Computed values

When Pb3STeSe [C2/m] is calculated with HSE06 (remark: doubtful: it includes the strain energy of another functional's geometry), the mixing energy relative to Pb3STe2 and Pb3SSe2 in the P-3m1 structure is 13.94 meV per atom.